With DFT (r2SCAN), we obtain for a neutral In vacancy (12-fold site) in LaRuIn5 (space group P4/mmm) (28-atom cell) a mean radial shift ⟨Δr⟩ of the defect's first neighbours (negative if inward) of -0.005 angstrom and a maximum host-atom displacement of 0.021 angstrom.

Calculations on Zr substituting for Ti in Cs2TlTiCl6 (space group Fm-3m) (1 in 4) with DFT (PBEsol) yield a calculated largest eigenvalue gap in the neighborhood of the Fermi level of 2.393 eV and a calculated E_LUMO − E_HOMO of 0.000 eV.